Simulation summary

According to HSE06 hybrid DFT, N on O's site next to N on O's site in monoclinic HfO2 (space group P21/c) (charge +1, spin 1/2, on the O site with 3 Hf at a mean 2.08 Å and the O site with 3 Hf at a mean 2.08 Å, about C1 symmetry, nucleus: Hf with 6 O at 2.05 to 2.25 Å and 1 N at 2.19 Å, 2.19 Å from the atom with the most spin) (remark: the isotropic part lacks core polarization) has a ¹⁷⁷Hf principal hyperfine coupling constant (smallest in magnitude) of -9.05 MHz, a ¹⁷⁷Hf HFC principal value A$_{ii}$ (second largest in magnitude) of -10.8 MHz and a hafnium-177 hyperfine interaction tensor eigenvalue farthest from zero of -11.9 MHz.
According to rev-vdW-DF2, c-C5(ads) → CCCCC(ads) on Rh(211) (ring-C5: a ring of bare carbon atoms) (remark: this method missed its lab check; the surface itself rearranges) has an E$_{a}$ from the adsorbed reactant of 0.51 eV.
At the HSE06 (partly with r²SCAN force constants) + T-matrix and Boltzmann transport level, Be incorporated on the Zn sublattice (BeZn) in ZnInGaO$_{4}$ (space group R3m, No. 160) (ordered supercell, charge state 0, 1E+20 defects/cc, isotropic average) (remark: the same calculation in r2SCAN missed its lab check; the real, disordered material conducts heat much less well) shows a lattice contribution to the thermal conductivity at 200 K of 38.5 W/mK, a lattice contribution to the thermal conductivity at 400 K of 16.5 W/mK and a lattice contribution to the thermal conductivity at 600 K of 10.5 W/mK.
According to DD-r²SCAN, In at a substitutional site (InSi) in diamond cubic Si (ground-state configuration in each charge state) has a defect relaxation volume for q = 0 of 11.7 Å^3, a slope of the defect formation energy versus biaxial strain in the (001) plane (tensile positive) for charge state 0 of -92 meV/%, a strain sensitivity of the defect formation energy under [110] uniaxial tensile stress, signed minimum over orientations (q = 0) of -69 meV/% and a dE_f/dε for uniaxial stress ∥ [110] (ε > 0 in tension, q = 0, max. over orientations) of -17 meV/%.
According to PBEsol ΔSCF on r²SCAN+rVV10 geometries, an N atom (in C4H14N3Ti; bonded to 2 C and Ti; accepting an H bond from N; one of 2 alike) of the adsorbed product of the step N-Ti(NMe2)3* + NH3 → N-Ti(NH2)(NMe2)2* + HNMe2 (earlier: Ti(NMe2)4 binds at N-H and loses NMe2 as HNMe2) on (0001)-oriented β-Si$_{3}$N$_{4}$ with surface concentrations of 6.0 × 10¹⁴ NH$_{2}$/cm² and 6.0 × 10¹⁴ NH/cm² (surface coverage 0.67 nm⁻²) (remark: not checked against measurements; the product may have lower forms) has a ΔE$_{B}$(N 1s) relative to N bound to 2 C and Ti in TDMAT vapor of -0.82 eV.
At the transition-state theory on r²SCAN+rVV10 with PBEsol's prefactor level, Mo_1 on Pd(100) (remark: this method missed its lab check on barriers; the adatom is metastable, as it's lower once it enters or rearranges the surface; functionals disagree on its spin; the slab's magnetism may be an artefact; the prefactor is assumed, and may be tenfold off) shows an exchange frequency per pathway with a surface atom at 25 °C of 7.1e+09 s⁻¹, an exchange frequency per pathway with a surface atom at 100 °C of 2.7e+10 s⁻¹ and an exchange frequency per pathway with a surface atom at 250 °C of 1.2e+11 s⁻¹.
At the ωB97M-V/SMD//B3LYP-D4 level, the Ge–Si oxidation reaction between HO$_{2}$⁻ and the Ge(SiH$_{3}$)(OH)$_{2}$–SiH$_{3}$ molecular cluster model of SiGe in aqueous solution (stepwise oxidative pathway, 1 M etchant, 6 added explicit waters) (remark: this method missed its lab check; the change with temperature is unreliable; ωB97M-V's barriers for Ge and SiGe are far above those from measured etch rates) shows a Δ‡G at 80 °C (greatest increase from the reactants or any preceding local minimum) of 31.4 kJ/mol and a log10 of the pseudo-first-order Eyring rate constant per bond in s⁻¹ at 80 °C and 1 mol/L etchant of 8.2.
At the optB86b-vdW on r²SCAN geometries level, Al diffusion by exchange with a vacancy in IrO$_{2}$ (space group P4$_{2}$/mnm, No. 136) (substituting for Ir, as a complex with a vacant Ir site) (remark: not checked against measurements; activation energies built on it missed their lab check) shows an E$_{m}$ along [001] of 4.49 eV and an upper-bound activation energy for migration in three dimensions of 4.60 eV.
At the r²SCAN with semicore states level, an O atom (bonded to 1 In and 3 Zn at 1.89 to 2.14 Å) in amorphous In-Zn oxide (In:Zn = 1:3) (defect-free, quenched sample 1) (remark: such values missed their lab check; a learned potential made the glass) shows a C_Q(¹⁷O) of 1.90 MHz.
According to r²SCAN+rVV10, WOCl$_{4}$ on unpassivated, bare W(110) (associative (non-dissociative) adsorption at 0.88 nm⁻²) (remark: partly dissociated, with a bond stretched by over 18%; at best metastable, as a reacted form is lower in r2SCAN+rVV10) has a net charge of the adsorbed species by Bader partitioning of -1.97 e and a change in work function on adsorption (ΔΦ) of 0.29 eV.
At the r²SCAN+rVV10 level, a shorted capacitor of monoclinic (P21/c) HfO2 (001) between W(110) electrodes (8 cation planes thick, clamped to the polar phase's lattice, twofold axis a along the polar phase's long axis, bcc W strained to fit the film, abrupt single-domain model) (remark: not checked against measurements) shows an electrode ε$_{2}$ (lower principal value, matched to film, tensile +) of -0.1 % and a maximum principal strain of the electrode matched to the film (tensile positive) of 1.7 %.
At the r²SCAN with HSE06 band edges level, S on O's site in monoclinic ZrO2 (space group P21/c) (on the 4e site with 3 Zr + 1 O neighbours at a mean 2.21 Å, in the growth that favours it most, with chemical potentials relative to the elements of -1.79 eV for S and -4.63 eV for O) (remark: an unsure finite-size correction; not checked against measurements) shows a formation energy (charge +6, Fermi level at VBM) of -7.42 eV, a formation energy (charge +5, Fermi level at VBM) of -5.65 eV and a formation energy (charge +4, Fermi level at VBM) of -4.96 eV.
According to optB88-vdW on rev-vdW-DF2 geometries, an ordered monolayer of the carboxylic acid C7H6O2 (R-COOH → RCOO* + ½ H2, R = phenyl) on clean TiN(100) (surface density 3.2 molecules per nm², 2 in each cell) (remark: this kind of calculation missed its lab check; such changes were mostly too negative; noisy by about 0.05 eV) has a work function shift ΔΦ on coating of -0.09 eV.
According to HSE06 (relaxed in HSE06), an O vacancy holding two H in amorphous Ga-Zn oxide (Ga:Zn = 1:5) (mean over sites, Fermi level at the conduction band minimum, against ½O2 and ½H2) (remark: a learned potential made the glass; not checked against measurements) has a formation energy in charge state +2 of 3.31 eV and a formation energy in charge state 0 of 3.34 eV.
At the PBEsol (partly with r²SCAN force constants) + T-matrix and Boltzmann transport level, an interstitial O atom ($\mathrm{O_{i}}$) in wurtzite AlN (q = -2, defect density 1×10²⁰ cm⁻³, RTA at 300 K, without phonon-carrier scattering) (remark: the same calculation in r2SCAN missed its lab check on dopants that give free carriers; the defect's scattering is probably a little low) shows an upper cutoff frequency for 50% of the cumulative phonon thermal conductivity of 3.7 THz and a phonon mean free path ℓ at which the normalised accumulated κ is 50% of 83 nm.
According to B2GP-PLYP-D3(BJ)//ωB97X-D3(BJ), the electron-attachment-induced cleavage of vapor-phase SiFClBr into neutral SiFBr and the atomic chlorine anion (remark: not checked against measurements) has a thermochemical threshold E$_{th}$(0 K) of -0.74 eV.